Simulation summary

Crystal, Symmetry, Case, Theory, Remark, "Cu 2p XPS binding energy shift from the pristine host (initial-state approximation, one atom 2.8 Å away from the defect center) [eV]", "Cu 2p XPS binding energy shift from the pristine host (initial-state approximation, one atom 3.0 Å away from the defect center) [eV]", "Initial-state ΔE_B(Cu 2p), defective minus perfect crystal, for a single atom 3.4 Å from the defect centre (lower signed value of 2 site types there) [eV]", "Cu 2p BE shift vs. defect-free bulk in the initial-state approximation (single atom 3.4 Å from the defect centre, higher-valued of 2 environments at this distance) [eV]", "Initial-state ΔE_B(Cu 2p), defective minus perfect crystal, for a single atom 4.4 Å from the defect centre (lower signed value of 2 site types there) [eV]", "Cu 2p BE shift vs. defect-free bulk in the initial-state approximation (single atom 4.4 Å from the defect centre, higher-valued of 2 environments at this distance) [eV]"
Cu2O (cuprous oxide), No. 224, "Mg–Mg defect pair (MgCu–MgCu), charge +2", r2SCAN, "such values missed their lab check, which had only other elements", 1.03, 1.06, 0.37, 1.06, 1.00, 1.06